monolayer MoS2, after adsorbing 8.6 Cl per nm², 1.40 nm² cell; r2SCAN+rVV10 (remark: a rebuilt layer, which a real surface needn't reach; from a provisional projection); mean ICOHP in the starting surface of the molybdenum–sulfur back bonds that remain intact, surface Mo subsequently bonded to 1 added Cl -3.46 eV; mean ICOHP of the intact Mo–S back bonds after modification, for surface Mo bonded to 1 added Cl -3.61 eV